First-principles data

We ran r2SCAN+rVV10 on InGaS2 in Pnma and found that its density ρ is 4.35 g cm⁻³, its energy above the convex hull of competing phases is 44 meV per atom and its atomization energy per atom is 3.65 eV atom⁻¹.